Simulation summary

* the reaction MoO(HCl)NCl* → MoONCl* + HCl* on Mo/N-terminated β-Mo2N(001): optB88-vdW//rev-vdW-DF2 (remark: this method puts whole depositions too far uphill; a bond is so stretched that an adsorbate may be little more than its pieces) ΔE_rxn (species adsorbed separately) -0.08 eV
* Si(110) surface with all other surface sites capped by H, reaction Ge2H6(g) → GeH3* + GeH3* (dissociative adsorption) at two bonded surface atoms (bare Ge and bare Ge), periodic surface cell, 1.25 nm²: HSE06-D3(BJ)//r²SCAN+rVV10 with a CCSD(T) cluster correction (remark: not checked against measurements; other bonds change too; the product isn't quite the equation's) reaction energy relative to the separated reactants -0.71 eV
* C2H5_ads → C2H4_ads + H_ads on silicon-terminated tetragonal WSi2(112): optB88-vdW//rev-vdW-DF2 (remark: not checked against measurements) ΔE_rxn (species adsorbed separately) 0.25 eV
* otherwise H-passivated Si(001)-2×1 surface, reaction SiHCl* → Si* + HCl(g) (elimination from an adsorbed fragment; the group's Cl leaves with one of its own H atoms) bridging neighbouring atoms of two dimers in one row (Si and Si), periodic surface cell, 2.36 nm²: rev-vdW-DF2//r²SCAN+rVV10 (remark: not checked against measurements; the reference surface relaxed to a lower form) energy of reaction to the separated products 2.07 eV, reaction energy to the adsorbed products, before desorption 1.87 eV, desorption energy of the gaseous product 0.20 eV
* bare Ru(0001), reaction HfCp(NMe2)3 → C11H22HfN3* + H* (by C-H scission; HfCp(NMe2)3 = (cyclopentadienyl)tris(dimethylamido)hafnium) at a full inhibitor layer of benzotriazole (bound by benzotriazole → C6H5N3*; 1.9 per nm²), less one molecule per cell,, 1.57 nm² cell: optB88-vdW//r²SCAN+rVV10 (remark: not checked against measurements) reaction energy from the separated reactants to the adsorbed products -1.43 eV
* reaction Ir(CH2CHCHCH2)(Cp)* → Ir(Cp)* + CH2CHCHCH2* on Ir(211): r²SCAN+rVV10//rev-vdW-DF2 (remark: this method puts whole depositions too far uphill) ΔE_rxn (species adsorbed separately) -1.88 eV
* H-transfer step from adsorbed CH3NC(CH3)NCH2 to the Rh(111) surface, CH3NC(CH3)NCH2* → CH3NC(CH3)NCH* + H*: r²SCAN+rVV10//rev-vdW-DF2 (remark: not checked against measurements; the slab's lower magnetic state isn't used) ΔE_rxn (species adsorbed separately) -0.11 eV
* H atom transfer from adsorbed CH2CHCHC to the Si-terminated CoSi2(111) surface, leaving CHCHCHC*: RPBE//rev-vdW-DF2 (remark: not checked against measurements) ΔE_rxn (species adsorbed separately) 0.01 eV
* adsorbate-free Si(001)-(2×1), reaction Sb (adatom) + Si (top layer) → Sb (top layer) + Si (adatom) (an adatom's exchange into the top layer), periodic surface cell, 2.36 nm²: HSE06-D3(BJ)//r²SCAN+rVV10 (remark: not checked against measurements; a bare dimer is flat rather than buckled in some state; other bonds change too) E_rxn 0.17 eV
* amorphous Na2Si2O5, reaction Na-O + H2O → Na-OH + H-O of one molecule with one Na-O bond, at one 2.23 Å bond picked as typical, with the attacked Na bonded to 5 O, and the leaving O to 1 Si and 3 Na at angles of 97°, 97° and 134° to the bond: r²SCAN on r²SCAN+rVV10 geometries (remark: the same calculation in r2SCAN+rVV10 missed its lab check on reaction energies; a learned potential made the glass; other bonds change too; the search is unsure in glasses with a metal; the attacked bond doesn't fully break) net reaction energy E_rxn (reference: molecule in vacuum and empty glass matrix, negative values favorable) 0.58 eV
* AlClF(a) → AlF(a) + Cl(a) on IrAl(110)-Al/Ir: RPBE//rev-vdW-DF2 (remark: this method puts whole depositions too far uphill) ΔE_rxn (species adsorbed separately) 0.36 eV
* CHCNCH(a) → CHNCC(a) + H(a) on CoAl(110)-Al/Co: optB88-vdW//rev-vdW-DF2 (remark: not checked against measurements) ΔE_rxn (species adsorbed separately) 0.31 eV
* amorphous WO3, OH coverage 4.1 nm⁻² (native WOx model), reaction AcOH → OAc* + H* (by O-H scission; AcOH = acetic acid), simulation cell cross-section 1.46 nm²: ωB97M-V//r²SCAN+rVV10 (remark: not checked against measurements; one patch of a glass that a learned potential made) reaction energy from the separated reactants to the adsorbed products -0.82 eV
* the reaction CH2CHCCH2* → CH2CHCCH* + H* on Mo(110): RPBE//rev-vdW-DF2 (remark: not checked against measurements) ΔE_rxn (species adsorbed separately) -0.69 eV
* amorphous SiO2 surface bearing 4.1 OH groups per nm², reaction O-H* + Ru(tmm)(CO)3 → O-Ru(CO)3(tmm·H)* (Ru(tmm)(CO)3 = tricarbonyl(trimethylenemethane)ruthenium) at a full inhibitor layer of butyl(dimethylamino)dimethylsilane (bound by SiMe2(nBu)(NMe2) + H* → SiC6H15* + C2H7N; 2.1 per nm²), less one molecule per cell,, simulation cell cross-section 1.45 nm²: rev-vdW-DF2//r²SCAN+rVV10 (remark: not checked against measurements; one patch of a glass that a learned potential made; the slab has a lower form) reaction energy from the separated reactants to the adsorbed products -0.45 eV
* SiH2Cl_ads → SiHCl_ads + H_ads on silicon-terminated tetragonal MoSi2(112): r²SCAN+rVV10//rev-vdW-DF2 (remark: not checked against measurements) ΔE_rxn (species adsorbed separately) -0.44 eV
* reaction AlH(iPr-amd)* → AlH* + iPr-amd* on Al-terminated θ-CuAl2(001), iPr-amd: N,N'-diisopropylacetamidinate: rev-vdW-DF2 (remark: this method puts whole depositions too far uphill) ΔE_rxn (species adsorbed separately) -0.01 eV
* the reaction CH2CCH2* → CH2C* + CH2* on Si-terminated IrSi(011) (axes b < a < c): RPBE//rev-vdW-DF2 (remark: not checked against measurements) ΔE_rxn (species adsorbed separately) 0.31 eV
* amorphous Si40C44H60 (SiC:H, [H] = 42 at.%), reaction Si-C + H2 → Si-H + H-C of one molecule with one Si-C bond, at one 1.97 Å bond picked for a low transition state, with the attacked Si bonded to 3 C and 1 Si, and the leaving C to 2 H and 2 Si at angles of 103°, 110° and 130° to the bond: r²SCAN on r²SCAN+rVV10 geometries (remark: the same calculation in r2SCAN+rVV10 missed its lab check on reaction energies; the glass is a bond-switching model) net reaction energy E_rxn (reference: molecule in vacuum and empty glass matrix, negative values favorable) -0.25 eV
* formation of SiCH3* and an adsorbed hydrogen atom from SiHCH3* on silicon-terminated C49-type TiSi2(021) (Miller indices for a < c < b): rev-vdW-DF2 (remark: not checked against measurements) ΔE_rxn (species adsorbed separately) -0.45 eV
* reaction NH3* + O* → NH2* + OH* on the Al/Ni-terminated NiAl(110) surface: optB88-vdW//rev-vdW-DF2 (remark: not checked against measurements) ΔE_rxn (species adsorbed separately) 0.50 eV
* the reaction CHCHCHCCH* → CHCHCHC* + CH* on Co/Si-terminated CoSi(100): RPBE//rev-vdW-DF2 (remark: not checked against measurements) ΔE_rxn (species adsorbed separately) -0.05 eV
* reaction N2H4* → 2 NH2* on N-terminated ε-TaN(10-11): rev-vdW-DF2 (remark: not checked against measurements) ΔE_rxn (species adsorbed separately) -3.77 eV
* H/Ge(100)-(2×1) with H-Ge-Ge-H dimers, etch step F2(g) → F (on a further Ge) + F (on the site's own Ge), with none of the surface's bonds parted (the first reaction of F2 near the Ge-Ge back bond of (*Ge)2GeF2; once the site has reacted with 1 HF), supercell cross-section 1.28 nm²: HSE06-D3(BJ)//r²SCAN+rVV10 (remark: not checked against measurements; its electronic state is in doubt) reaction energy from separated reactants to product -3.79 eV